Formula  System  Functional  Remark  Stable charge with the Fermi level at the VBM of β-Ga2O3 [e]  Stable charge with the Fermi level at the CBM of β-Ga2O3 [e]
W on Ga's site with added H near the interface of amorphous SiO2 on β-Ga2O3(-201)  β-Ga2O3, 2.6 Å from interface 1  TASK  one site in one model; shallow levels aren't counted; includes a wider rearrangement of the stack; its depth differs with its charge  4  0.00